tetragonal Ba2Cu2CmNbO8 (space group P4/mmm) / r²SCAN / nearest neighbours (Nb–O): 1.96 Å / nearest neighbours (Cu–O): 1.98 Å / nearest neighbours (Cm–O): 2.48 Å / nearest neighbours (Ba–O): 2.82 Å
Cs2HgP2S6 (space group R-3m) / r²SCAN+rVV10 / nearest neighbours (P–S): 2.02 Å / nearest neighbours (Hg–S): 2.77 Å / nearest neighbours (Cs–S): 3.51 Å
cubic Cu4HfSc (space group F-43m) / r²SCAN / nearest neighbours (Cu–Cu): 2.50 Å / nearest neighbours (Hf–Cu): 2.93 Å / nearest neighbours (Sc–Cu): 2.93 Å
monoclinic HfK2MgTe4 (space group P2/m) / r²SCAN+rVV10 / nearest neighbours (Hf–Te): 2.90 Å / nearest neighbours (Mg–Te): 2.95 Å / nearest neighbours (K–Te): 3.41 Å
monoclinic Ba2S4Sn (space group P21/m) / r²SCAN+rVV10 / nearest neighbours (Sn–S): 2.38 Å / nearest neighbours (Ba–S): 3.15 Å
NaAs (space group P21/c) / r²SCAN / nearest neighbours (As–As): 2.45 Å / nearest neighbours (Na–As): 3.00 Å
tetragonal Rh2Si2Tb (space group I4/mmm) / r²SCAN / nearest neighbours (Rh–Si): 2.39 Å / nearest neighbours (Tb–Si): 3.11 Å
NbPdPt (space group Pmmm) / r²SCAN / nearest neighbours (Pd–Pd): 2.77 Å / nearest neighbours (Nb–Pd): 2.79 Å / nearest neighbours (Nb–Pt): 2.81 Å
orthorhombic PRh2Sn (space group Pmmn) / r²SCAN / nearest neighbours (Rh–P): 2.32 Å / nearest neighbours (Rh–Sn): 2.77 Å
CsTl2PaI8 (space group P2/m) / r²SCAN+rVV10 / nearest neighbours (Pa–I): 2.92 Å / nearest neighbours (Tl–I): 3.26 Å / nearest neighbours (Cs–I): 3.89 Å
Y3NiSn2 (space group Pnma) / r²SCAN / nearest neighbours (Ni–Sn): 2.65 Å / nearest neighbours (Y–Ni): 2.90 Å
tetragonal Ga4Pd5Pt4 (space group I4/m) / r²SCAN / nearest neighbours (Pt–Ga): 2.53 Å / nearest neighbours (Pd–Ga): 2.54 Å
monoclinic Al2Br7K (space group P21/c) / r²SCAN+rVV10 / nearest neighbours (Al–Br): 2.28 Å / nearest neighbours (K–Br): 3.29 Å
monoclinic Cu2F6K2Ni (space group C2/m) / r²SCAN+U / nearest neighbours (Cu–F): 1.90 Å / nearest neighbours (Ni–F): 2.01 Å / nearest neighbours (K–F): 2.62 Å
monoclinic Ca2FN2 (space group C2/c) / r²SCAN / nearest neighbours (N–N): 1.33 Å / nearest neighbours (Ca–N): 2.26 Å / nearest neighbours (Ca–F): 2.37 Å
monoclinic Ag2Cl6Mn (space group P21/c) / r²SCAN+U / nearest neighbours (Mn–Cl): 2.31 Å / nearest neighbours (Ag–Cl): 2.52 Å
cubic AlPdRhSc (space group F-43m) / r²SCAN / nearest neighbours (Rh–Al): 2.71 Å / nearest neighbours (Sc–Pd): 2.71 Å
MnFe6Ge6 (space group P6/mmm) / r²SCAN / nearest neighbours (Fe–Ge): 2.48 Å / nearest neighbours (Mn–Ge): 2.75 Å
triclinic Mo13Ta2 (space group P-1) / r²SCAN / nearest neighbours (Mo–Mo): 2.70 Å / nearest neighbours (Ta–Mo): 2.76 Å
tetragonal AsCo2PPd2 (space group P4mm) / r²SCAN / nearest neighbours (Co–P): 2.19 Å / nearest neighbours (Co–As): 2.31 Å / nearest neighbours (Pd–P): 2.32 Å / nearest neighbours (Pd–As): 2.44 Å
K2Cd2Te2Se (space group C2/m) / r²SCAN+rVV10 / nearest neighbours (Cd–Se): 2.59 Å / nearest neighbours (Cd–Te): 2.86 Å / nearest neighbours (K–Se): 3.21 Å
orthorhombic AlCa2LiSi2 (space group Ibam) / r²SCAN / nearest neighbours (Al–Si): 2.57 Å / nearest neighbours (Li–Si): 2.68 Å / nearest neighbours (Ca–Si): 3.08 Å
rhombohedral BaSb2Sn2 (space group R-3m) / r²SCAN+rVV10 / nearest neighbours (Sn–Sb): 2.98 Å / nearest neighbours (Ba–Sb): 3.47 Å
trigonal BaPd2Sb2Zr (space group P-3m1) / r²SCAN+rVV10 / nearest neighbours (Pd–Sb): 2.72 Å / nearest neighbours (Zr–Pd): 2.87 Å / nearest neighbours (Ba–Sb): 3.48 Å
monoclinic AsBr6CsRb2 (space group P21/c) / r²SCAN+rVV10 / nearest neighbours (As–Br): 2.65 Å / nearest neighbours (Rb–Br): 3.34 Å / nearest neighbours (Cs–Br): 3.47 Å
monoclinic CuMgRh6 (space group C2/m) / r²SCAN / nearest neighbours (Rh–Cu): 2.65 Å / nearest neighbours (Rh–Rh): 2.65 Å / nearest neighbours (Mg–Rh): 2.69 Å
triclinic HfO4Rb4 (space group P-1) / r²SCAN / nearest neighbours (Hf–O): 1.96 Å / nearest neighbours (Rb–O): 2.78 Å
monoclinic Ca3CeN6Pu2 (space group C2/m) / r²SCAN / nearest neighbours (Pu–N): 2.36 Å / nearest neighbours (Ce–N): 2.40 Å / nearest neighbours (Ca–N): 2.55 Å
triclinic GeLiTe2 (space group P-1) / r²SCAN+rVV10 / nearest neighbours (Ge–Ge): 2.43 Å / nearest neighbours (Ge–Te): 2.52 Å / nearest neighbours (Li–Te): 2.94 Å
orthorhombic Ni4Sn4Y3 (space group Immm) / r²SCAN / nearest neighbours (Ni–Sn): 2.44 Å / nearest neighbours (Y–Ni): 3.08 Å
hexagonal AsLiNa2 (space group P63/mmc) / r²SCAN / nearest neighbours (Li–As): 2.70 Å / nearest neighbours (Na–Na): 2.99 Å
monoclinic CuH6N2O6V2 (space group P2/c) / r²SCAN+U / nearest neighbours (N–H): 1.02 Å / nearest neighbours (V–O): 1.62 Å / nearest neighbours (Cu–O): 1.97 Å